Q: What does r2SCAN+rVV10 give for the reaction AsH2C(CH3)3(g) → AsH2* + C(CH3)3* (dissociative adsorption; AsH2 goes to the As atom and C(CH3)3 to the Al atom) at two bonded surface atoms (bare Al and bare As) on clean AlAs(110) (1.36 nm² cell)?
A: The new As-As bond length in the product is 2.45 Å and the C-Al internuclear distance across the new bond in the optimized product structure is 2.01 Å.